CsAgMgTe2 [I-4m2]
functional: r2SCAN meta-GGA
r²SCAN energy gap without spin-orbit interaction: 2.30 eV

CsKNbSeS2 [P-1]
functional: r2SCAN+rVV10
formation energy from the elements: -1.4 eV atom⁻¹

body-centered cubic elemental lead
functional: r2SCAN meta-GGA
shortest Pb–Pb bond length: 3.43 Å

Ir2HfSi (iridium hafnium silicide) [Cmcm]
functional: r2SCAN meta-GGA
CIELAB lightness L*: 75
a* value: -5
colour coordinate b*: 1
colour coordinate C* (CIELAB): 5

Mg-Co-Ga compound Mg3Co2Ga7 [C2/c]
functional: r2SCAN meta-GGA
bulk modulus B: 84 GPa

Nb-Bi compound Nb5Bi4 [I4/m]
functional: r2SCAN meta-GGA
average net Bader charge per Nb atom: 0.56 e
average net Bader charge per Bi atom: -0.70 e

Tl2Cu3CrF12 (thallium copper chromium fluoride) [C2/m]
functional: r2SCAN+U
magnetic moment per atom: 0.1 μ_B/atom

RbAg2VCl8 (rubidium silver vanadium chloride) [P-1]
functional: r2SCAN+rVV10
average volume per atom: 24 Å³/atom

Na2LaPuO6 (sodium lanthanum plutonium oxide) [P2_1/c]
functional: r2SCAN+U
magnitude of CQ(La): 44.3 MHz
highest NQR transition frequency for La: 8.72 MHz

MnSbSe3 [Pnma]
functional: r2SCAN+rVV10
remark: metallic, and in good metals electrons carry most of the heat
bulk/shear modulus ratio: 2.25
longitudinal wave speed cL: 3.29 km s⁻¹
vt: 1.74 km s⁻¹
average acoustic velocity: 1.94 km s⁻¹
Debye temperature: 201 K
glass limit of κ_lat: 0.45 W/m-K

Y-Pd-Ga compound Y2Pd5Ga5 [Pmmm]
functional: r2SCAN meta-GGA
4d-projected local density of states at the Fermi level per eV per yttrium atom: 0.75
4d-projected local density of states at the Fermi level per eV per palladium atom: 0.26
4s-projected local density of states at the Fermi level per eV per gallium atom: 0.042
4p-projected local density of states at the Fermi level per eV per gallium atom: 0.44

KEu(SO4)2·H2O [P21/c]
functional: r2SCAN meta-GGA
11 component of the elastic stiffness tensor in Voigt notation: 76.0 GPa
12 component of the elastic stiffness tensor in Voigt notation: 28.6 GPa
13 component of the elastic stiffness tensor in Voigt notation: 29.4 GPa
22 component of the elastic stiffness tensor in Voigt notation: 25.6 GPa
23 component of the elastic stiffness tensor in Voigt notation: 22.2 GPa
33 component of the elastic stiffness tensor in Voigt notation: 66.6 GPa

Ca-Rh-In compound Ca2Rh2In [C2/c]
functional: r2SCAN meta-GGA
unscreened Drude plasma energy: 3.08 eV
minimum unscreened plasma energy over polarizations: 2.82 eV
lowest plasmon frequency: 10.39 eV
localized surface plasmon resonance quality factor −ε1/ε2 at 633 nm: 0.02
solar-weighted absorptance of an optically thick sample: 45 %
T_lum (film thickness 10 nm): 26 %

Rb4Mg3H10 (rubidium magnesium hydride) [Cmce]
functional: r2SCAN meta-GGA
energy separation ΔE to the next valence band: 0.00 eV

KScCrBr6 [C2/c]
functional: r2SCAN+U+rVV10
mh at 4° to [100]: 17 mₑ
hole effective mass along [010]: 26 mₑ

Sc3CrS6 [R-3]
functional: r2SCAN meta-GGA
formation energy from the elements: -1.9 eV atom⁻¹